DFT results

## WPt12 in Im-3, neutral platinum vacancy, 26-atom cell, W-rich
PBEsol results
formation enthalpy: 1.3 eV